{"formula": "monoclinic HfO2", "sg": "P21/c", "case": "interstitial W, charge -3, spin 1/2, about C1 symmetry, nucleus: Hf with 7 O at 2.05 to 2.24 Å, 4.4 Å from the atom with the most spin", "xc": "DD-PBE0 on HSE06 geometries", "remark": "hardly checked against measurements for such a metal; this charge is never the stable one; the isotropic part lacks core polarization", "A_iso(¹⁷⁷Hf) [MHz]": 12.2, "b(¹⁷⁷Hf) in A∥ = a + 2b [MHz]": 0.72}